Simulation summary

The (110) surface of MnCo3 (#123) (thickness t = 3.9 Å) was studied in WC, where its electronic density of states near the Fermi level (within about 0.2 eV) equals 0.878 states/eV per atom, its spin polarization P close to the Fermi level equals -36.60 % and its highest spin magnetic moment among all atomic sites equals 3.342 μB.

The (001) surface of W4Mo3 (#139) (thickness t = 11.0 Å) was studied in DFT (LDA) (remark: doubtful), where its electronic density of states near the Fermi level (within about 0.2 eV) equals 0.866 states/eV per atom.

Within DFT-PBE, the (100) surface of TaW (#65) (thickness t = 9.7 Å) is found to have an electronic density of states near the Fermi level (within about 0.2 eV) of 1.242 states/eV per atom.

The (110) surface of LiAg2Cd (Fm-3m) (9.4 Å film) was studied in revPBE+D3(BJ) (remark: doubtful), where its electronic density of states near the Fermi level (within about 0.2 eV) equals 0.408 states/eV per atom.

A (001)-oriented film of Ru (approximately 9 Å thick, with Ir on the outermost Ru sites) was studied in DFT-PBEsol, where its electronic density of states near the Fermi level (within about 0.2 eV) equals 1.318 states/eV per atom.

The (0001) surface of LiFe6Ge4 (#166) (thickness t = 12.7 Å) was studied in DFT-PBEsol, where its electronic density of states near the Fermi level (within about 0.2 eV) equals 0.750 states/eV per atom and its highest spin magnetic moment among all atomic sites equals 1.946 μB.

The (001) surface of Ni2Cu3 (#71) (thickness t = 12.4 Å) was studied in optB88-vdW (remark: doubtful), where its electronic density of states near the Fermi level (within about 0.2 eV) equals 0.804 states/eV per atom.

The (010) surface of ordered In0.5Ga0.5Sb (#8) (thickness t = 14.1 Å) was studied in AM05, where its electronic density of states near the Fermi level (within about 0.2 eV) equals 0.413 states/eV per atom.